Computed values

[DFT (r2SCAN)] Ge₃Si₃N₈ [#6]: formation energy = -0.71 eV/atom
[DFT (PBEsol)] GaAl₄P₃As₂ [#44] (remark: doubtful: it includes the strain energy of another functional's geometry): formation energy = -0.48 eV/atom
[PET-MAD-S 1.6 (machine-learned potential)] Hf₂ZrTaSe₈ [#12], atomically thin sheet, 1-layer slab (remark: doubtful: it includes the strain energy of another functional's geometry): formation energy = -1.36 eV/atom
[SevenNet-0 (machine-learned potential)] ZnSnBi₂ [#160]: formation energy = 0.07 eV/atom